Cd on Er's site in CsErCdTe3 (Cmcm) was studied in r²SCAN+rVV10 with HSE06 band edges (remark: further charges may be stable), where its ZPL (e⁻ capture at q = 0) equals 1.80 eV, its reorganization energy for electron capture by the q = 0 defect equals 0.67 eV, its ⟨ħω⟩ (e⁻ capture, initial q = 0) equals 11 meV, its lower limit on the Huang–Rhys factor for electron capture by a center of charge 0 equals 59.5, its classical nonradiative multiphonon (NMP) barrier for electron capture in charge state 0 equals 0.47 eV and its PL band maximum ħω_max for radiative capture of a CBM electron in charge state 0 equals 1.12 eV.
Within r²SCAN with HSE06 band edges, the O_{i} defect in lithium ditungstate (P-1) is found to have a ZPL energy for hole capture by the -2 charge state of 2.77 eV, a relaxation energy for hole capture in charge state -2 of 1.34 eV, an average phonon energy ⟨ħω⟩ for hole trapping at a defect of charge -2 of 43 meV, a S (Huang–Rhys, lower bound) for h⁺ capture at q = -2 of 31.1, a classical barrier for nonradiative hole capture in charge state -2 of 0.38 eV and a PL peak position for radiative hole capture by the -2 charge state of 1.43 eV.